DFT results

Calculations on a thin film exposing the (100) face of Ta₃V₂C₅ (about 9 Å thick ({211} on the underlying cubic axes), with Nb for the outermost Ta) with hybrid DFT (HSE06) yield a work function of 3.99 eV. With r²SCAN+rVV10, we obtain for the (1 0 0) surface of CaZn₂AlSi (space group I4̄m2) (6.0 Å film) a work function of 4.03 eV. With DFT (PBEsol), we obtain for Ru₄BeSn₇ (space group Cm) (close pair) (remark: doubtful) an interaction energy of the pair (negative for attraction) of -0.297 eV. With DFT (r2SCAN), we obtain for a Bi atom occupying a Te lattice site (site 4 of 5) in Hg₅ZnSeTe₅ (space group P1) (1 in 15) a substitution energy of 1.41 eV.